Calculated properties

compound; case; functional; remark; energy relative to the bulk hexagonal (P-3m1) phase and free H2O at 0 K [meV per cation]
free-standing 6-cation-layer film of hexagonal P-3m1 La2O3 with (10-11) faces; planes indexed in a 3.9 × 3.9 × 6.1 Å lattice, (2×1) surface mesh, loading of 5 H2O/55 Å² on each face; LDA on r2SCAN+rVV10 geometries; not checked against measurements; -330.5